MnCo4Ni (P2/m) was studied in DFT (PBEsol), where its calculated Eg equals 0.0 eV.